LaAlO3 (amorphous), reaction La-O + HF → La-F + H-O of one molecule with one La-O bond, for cleavage of one typical La–O bond of length 2.5 Å, La center bound to 6 O, departing O bound to 1 Al and 3 La, angles at O of 94°, 98° and 141° to the bond
functional: r2SCAN+rVV10
remark: this method missed its lab check on reaction energies; a learned potential made the glass; other bonds change too; the search is unsure in glasses with a metal; the molecule falls apart with no barrier
ΔrE relative to the infinitely separated molecule and glass, negative if exoergic: -1.25 eV

reaction Ti(N(CH3)2)2(Cp)* → Ti(N(CH3)2)(Cp)* + N(CH3)2* on N/Ti-terminated TiN(100)
functional: optB88-vdW//rev-vdW-DF2
remark: this method puts whole depositions too far uphill
reaction energy for separately adsorbed reactants and products: 0.53 eV

clean (111) facet of Cu, reaction [C2H3O2]* + Ru(dmbd)(CO)3 → [C2H3O2]Ru(dmbd)(CO)2* + CO (Ru(dmbd)(CO)3 = tricarbonyl(2,3-dimethylbutadiene)ruthenium) at a full inhibitor layer of acetic acid (bound by AcOH → C2H3O2* + ½ H2; 6.7 per nm²), less one molecule per cell,, in-plane cell area 1.48 nm²
functional: rev-vdW-DF2//r2SCAN+rVV10
remark: not checked against measurements
final-state energy with products adsorbed, relative to reactants at infinite separation: 0.96 eV
net reaction energy with reactants and products at infinite separation: 1.07 eV

clean (0001) facet of Ru, reaction SiH3(nBu) → C4H11Si* + H* (by C-H scission; SiH3(nBu) = butylsilane), in-plane cell area 1.01 nm²
functional: RPBE//r2SCAN+rVV10
remark: not checked against measurements; other bonds change too
final-state energy with products adsorbed, relative to reactants at infinite separation: -0.68 eV

surface reaction CH3C(ads) + O(ads) → CH2C(ads) + OH(ads) on Mo(110)
functional: r2SCAN+rVV10//rev-vdW-DF2
remark: not checked against measurements
reaction energy for separately adsorbed reactants and products: 0.97 eV

the reaction Mo(NH2)I* → MoI* + NH2* on Mo/N-terminated β-Mo2N(001)
functional: r2SCAN+rVV10//rev-vdW-DF2
remark: this method puts whole depositions too far uphill; the program warned about an electronic state
reaction energy for separately adsorbed reactants and products: 0.75 eV

a-Si3N4 with 4.3 NH2/nm² and 4.3 NH/nm², reaction APTES → SiC9H23NO3* (in which the surface's N-Si bond parts; APTES = (3-aminopropyl)triethoxysilane), in-plane cell area 1.16 nm²
functional: ωB97M-V//r2SCAN+rVV10
remark: not checked against measurements; its edge-sharing tetrahedra may be unusually reactive; one patch of a glass that a learned potential made; other bonds change too; the slab has a lower form
ΔE, separated reactants → adsorbed products, annealed surface: -1.65 eV

reaction Ta(N(CH3)2)* + H* → Ta* + HN(CH3)2* on Si-terminated TaSi2(10-12)
functional: optB88-vdW//rev-vdW-DF2
remark: this method puts whole depositions too far uphill
reaction energy for separately adsorbed reactants and products: 1.11 eV

splitting of chemisorbed SiClCH3 into adsorbed SiCH3 and a chlorine adatom on Si-terminated Mo3Si(110)
functional: r2SCAN+rVV10//rev-vdW-DF2
remark: not checked against measurements
reaction energy for separately adsorbed reactants and products: -0.03 eV

*CH3C(CH3)OH → *CH3C(CH3)O + *H over Rh(111)
functional: optB88-vdW//rev-vdW-DF2
remark: not checked against measurements
reaction energy for separately adsorbed reactants and products: -0.24 eV

reaction Mo((CH3)3CN)(N(CH3)2)2* → Mo((CH3)3CN)(N(CH3)2)* + N(CH3)2* on Si-terminated tetragonal MoSi2(112)
functional: RPBE//rev-vdW-DF2
remark: this method puts whole depositions too far uphill
reaction energy for separately adsorbed reactants and products: -0.87 eV

reaction CHC* → C2* + H* on Ru/Si-terminated CsCl-type RuSi(110)
functional: optB88-vdW//rev-vdW-DF2
remark: not checked against measurements
reaction energy for separately adsorbed reactants and products: 0.74 eV

reaction Ni(CH3N(CH2)CH2CH2N(CH3)CH3)* → Ni* + CH3N(CH2)CH2CH2N(CH3)CH3* on Ni/Si-terminated NiSi(111)
functional: rev-vdW-DF2
remark: this method puts whole depositions too far uphill
reaction energy for separately adsorbed reactants and products: 0.40 eV

amorphous SiO2 with 4.1×10¹⁴ OH/cm², reaction O-H* + Hf(NMe2)4 → O-Hf(NMe2)3* + HNMe2 (Hf(NMe2)4 = tetrakis(dimethylamido)hafnium) at a full inhibitor layer of butyl(dimethylamino)dimethylsilane (bound by SiMe2(nBu)(NMe2) + H* → SiC6H15* + C2H7N; 2.1 per nm²), in-plane cell area 1.45 nm²
functional: r2SCAN+rVV10
remark: not checked against measurements; one patch of a glass that a learned potential made; the slab has a lower form
final-state energy with products adsorbed, relative to reactants at infinite separation: -1.10 eV
net reaction energy with reactants and products at infinite separation: -0.56 eV

breakdown of CCN already adsorbed on Al-terminated RuAl(100) into CN* and adsorbed C
functional: rev-vdW-DF2
remark: not checked against measurements
reaction energy for separately adsorbed reactants and products: 0.82 eV

Ge(100)-(2×1), with one Cl on each dimer atom, etch step (*Ge)2(*GeCl)GeCl + H(g) → (*Ge)(*GeCl)GeHCl + *Ge• (H• breaking the Ge-Ge back bond), 1.28 nm² cell
functional: rev-vdW-DF2//r2SCAN+rVV10
remark: not checked against measurements; its electronic state is in doubt
reaction energy referenced to the separated reactants: -1.20 eV

amorphous HfO2 with 6.7×10¹⁴ OH/cm², reaction O-H* + SnCl4 → O-SnCl3* + HCl, in-plane cell area 1.19 nm²
functional: rev-vdW-DF2//r2SCAN+rVV10
remark: not checked against measurements; one patch of a glass that a learned potential made
final-state energy with products adsorbed, relative to reactants at infinite separation: -0.41 eV
net reaction energy with reactants and products at infinite separation: -0.29 eV
gaseous product desorption energy: 0.12 eV

Co(0001) with 1.2 Cl per nm² on its terrace, etch step *Co + *Cl → CoCl(g) (the Co is an adatom, and takes Cl from the terrace), 0.84 nm² cell
functional: RPBE//r2SCAN+rVV10
remark: not checked against measurements; the open-shell product is less sure
net reaction energy after product desorption: 2.81 eV
energy change on desorption of the gaseous product: 2.66 eV

reaction Ni(CH2CHCH2)(Cp)* → Ni(cyclo[CCHCHCHCH])(CH2CHCH2)* + H* on Al/Ni-terminated NiAl(110) precovered with 0.6 Ni(Cp) per nm², slab cell with a surface area of 1.64 nm²
functional: rev-vdW-DF2
remark: this method puts whole depositions too far uphill
reaction energy for separately adsorbed reactants and products: -0.77 eV

SiHF2_ads → SiHF_ads + F_ads on silicon-terminated NbSi2(10-12)
functional: rev-vdW-DF2
remark: not checked against measurements; the surface itself rearranges
reaction energy for separately adsorbed reactants and products: -0.07 eV

dissociation step OH(a) → H(a) + O(a) on TiAl(110) (γ phase, Al termination)
functional: rev-vdW-DF2
remark: not checked against measurements
reaction energy for separately adsorbed reactants and products: -1.37 eV

bare W(110), reaction SiH(NMe2)3 → Si(NMe2)3* + H* (SiH(NMe2)3 = tris(dimethylamino)silane) at a full inhibitor layer of (dimethylamino)trimethylsilane (bound by SiMe3(NMe2) → SiC5H14N* + ½ H2; 2.0 per nm²), less one molecule per cell,, 1.48 nm² cell
functional: optB88-vdW//r2SCAN+rVV10
remark: not checked against measurements
final-state energy with products adsorbed, relative to reactants at infinite separation: -2.78 eV

the reaction CH3NC(CH3)NC* → CH3CNCH3* + CN* on Al/Rh-terminated RhAl(110)
functional: r2SCAN+rVV10//rev-vdW-DF2
remark: not checked against measurements
reaction energy for separately adsorbed reactants and products: -0.31 eV

Si(100)-(2×1), with one F on each dimer atom, etch step (*Si)2(*SiF)Si• + FNO(g) → (*Si)2(*SiF)SiF + NO(g) (the dangling bond taking F from FNO), 1.18 nm² cell
functional: HSE06-D3(BJ)//r2SCAN+rVV10
remark: not checked against measurements; other bonds change too
reaction energy ΔEr (free reactants → free products): -2.88 eV
energy of the adsorbed products relative to the separated reactants: -3.80 eV
E_des of the gaseous product: 0.91 eV